Calculated properties

TaVN (P3m1), Nb substituting for Ta, 1 in 9 | GGA-PBEsol | near-Fermi-level density of states (DOS, window half-width ≈ 0.4 eV) 0.500 states/eV per atom
zinc-blende GaAs (F-43m), Na substituting for Ga, 1 in 16 | r²SCAN (remark: doubtful: the moment doesn't fit the electron count, so bands are partly filled on this k-mesh) | M$_{tot}$ per cell 0.889 μ_B | largest atomic spin magnetic moment 0.070 μ_B
(010)-oriented CoSn$_4$ surface (Ccce), thickness t = 11.5 Å | PET-OMat-S (machine-learned potential) | surface formation energy 0.44 J/m2
(010)-oriented Cs$_2$WO$_2$F$_4$ surface (C2/m), thickness t = 6.1 Å | r²SCAN | computed lowest direct band-gap energy E$_{dir}$ 3.109 eV
InGa$_6$AlP$_8$ (P1), neutral gallium vacancy (V$_{Ga}$) (site 4 of 6), 32-atom cell, μ$_i$ = μ$_i$(pure element) | vdW-DF-cx (remark: doubtful: it includes the strain energy of another functional's geometry) | energy of formation 2.76 eV
W$_4$C$_3$Si (P6$_3$/mmc) | MS-B86bl | near-Fermi-level density of states (DOS, window half-width ≈ 0.4 eV) 0.565 states/eV per atom
Ba3Fe3Si2TaO14 (P321), neutral Fe vacancy, 46-atom cell | GGA-PBEsol (remark: not the ground state) | M$_{tot}$ per cell 22 μ_B | largest atomic spin magnetic moment 3.675 μ_B
LuScMn$_4$C$_4$ (F222) | GGA-PBEsol | atomic volume 10.6 Å³/atom
Y$_4$ZnAl$_3$ (P4/mmm), hafnium substituting for yttrium (Hf$_{Y}$) (next to 4 Al and 4 Zn), 25% Hf doping | LDA | near-Fermi-level density of states (DOS, window half-width ≈ 0.4 eV) 0.534 states/eV per atom
BaAg$_2$Al (P6$_3$/mmc), gold substituting for silver (Au$_{Ag}$), 1 in every 16 substituted | HISS | near-Fermi-level density of states (DOS, window half-width ≈ 0.4 eV) 0.449 states/eV per atom
Ta2S3 (P21/m) | GGA-PBEsol | lowest q = 0 optical phonon frequency ν$_{opt}$ (minus sign if imaginary) 90.54 cm^-1
Cu$_2$ZnSiS$_2$Te$_2$ (C2), selenium substituting for tellurium (Se$_{Te}$), 1 in every 8 substituted | HSE06 | computed maximum gap around the Fermi energy 1.782 eV | computed HOMO-LUMO energy gap ΔE$_{HL}$ 1.782 eV